Simulation summary

1. Bi2O3 in R-3c, no spin: r2SCAN mass density 9.58 g cm⁻³, atomization energy per atom 3.86 eV per atom [measured: Bi2O3 (P21/c): cohesive energy 3.5977 eV per atom (298 K, standard enthalpy of atomisation); Bi2O3 (bismite, P21/c): density 9 g/cm³]